Simulation summary

With DFT (PBEsol), we obtain for CaLaGaGe (space group Amm2) (on the lattice of CaLaGaSi) a density of states within about 0.2 eV of the Fermi level of 0.494 states/eV per atom, a mean Fermi velocity of 3.095 10⁵ m/s, a shear modulus (Hill average) of 35.35 GPa, a Young's modulus (Hill average) of 88.79 GPa, a Poisson's ratio (Hill average) of 0.256 and a longitudinal speed of sound in a polycrystal of 4.498 km/s.

Calculations on LiInO2 (space group R-3m) with optPBE-vdW (remark: doubtful: the cell is unstable against strain in DFT) yield an elastic constant C11 of 169.9 GPa, an elastic constant C12 of 63.02 GPa, an elastic constant C13 of 49.46 GPa, an elastic constant C33 of 243.9 GPa and an elastic constant C44 of -11.88 GPa.